DFT results

Compound  Space group  Theory  Remark  Result
monoclinic Cu₂TiTe₃  C2/m  r2SCAN+SOC  The undoped crystal's own electrons and holes change the coefficient by 10 μV/K or more up to 10²⁰ per cm³ at 300 K, up to 10²⁰ at 600 K and up to 10²⁰ at 900 K, and the second set's often at heavier doping and lower temperature too. Those values hang on the overlap, and on giving electrons and holes the same relaxation time. r2SCAN can close a real gap. HSE06 gives these bands a gap of 0.32 eV  undoped conductivity over relaxation time (third, 300 K) 0.77 ×10¹⁸ per Ω m s; undoped conductivity over relaxation time (third, 600 K) 2.3 ×10¹⁸ per Ω m s; undoped conductivity over relaxation time (third, 900 K) 4.5 ×10¹⁸ per Ω m s
Ge4Te3S  P2/c  r2SCAN+SOC  The undoped crystal's own electrons and holes change the coefficient by 10 μV/K or more up to 10¹⁸ per cm³ at 600 K and up to 10¹⁹ at 900 K, and the second set's often at heavier doping and lower temperature too. Those values hang on the gap, and on giving electrons and holes the same relaxation time. r2SCAN usually makes a gap too narrow. HSE06 gives these bands a gap of 0.65 eV  undoped conductivity over relaxation time (best conducting, 300 K) 0.0023 ×10¹⁸ per Ω m s; undoped conductivity over relaxation time (best conducting, 600 K) 0.38 ×10¹⁸ per Ω m s; undoped conductivity over relaxation time (best conducting, 900 K) 3.1 ×10¹⁸ per Ω m s; undoped conductivity over relaxation time (second, 300 K) 0.0018 ×10¹⁸ per Ω m s; undoped conductivity over relaxation time (second, 600 K) 0.24 ×10¹⁸ per Ω m s; undoped conductivity over relaxation time (second, 900 K) 1.8 ×10¹⁸ per Ω m s